DFT results

formula	system	functional	remark	result
O-terminated TiN(111) (1 ML of O on the sites of the next N layer, with H on one third of the O atoms)	surface Ti atom (bonded to 3 O, and to 2 F and Cl of the adsorbate; 1.2 Å above the adsorbate-free surface's top heavy atom) beside reacted ClF3 (split into Cl (on Ti), 2 × F (on Ti) and HF (with H from the slab, with no bond to the surface)), coverage 1.08 per nm²	r²SCAN on r²SCAN+rVV10 geometries	an idealized termination; other products may be lower	Bader charge of Ti (ground state) 2.33 e; Bader charge of Ti (with the core hole, counting its charge) 1.98 e
bare C54-TiSi2(001)	surface Ti atom (bonded to 8 Si, and to N of the adsorbate; 0.1 Å below the adsorbate-free surface's top heavy atom) beside adsorbed atomic N, coverage 0.64 per nm²	r²SCAN on r²SCAN+rVV10 geometries	the thin slab distorts; the surface is metastable, as it has a lower form	Bader charge of Ti (ground state) 1.26 e; Bader charge of Ti (with the core hole, counting its charge) 0.86 e
bare rutile TiO2(110)	surface Ti atom (bonded to 5 O, and to Cl of the adsorbate; 1.4 Å below the adsorbate-free surface's top heavy atom; one of 2 alike) beside the adsorbed product of the step MoO2Cl2 → MoO2Cl* + Cl*, coverage 0.87 per nm²	r²SCAN on r²SCAN+rVV10 geometries	the product may have lower forms; less sure, as electrons probably drifted into a level that the hole pulls down	Bader charge of Ti (with the core hole, counting its charge) 2.08 e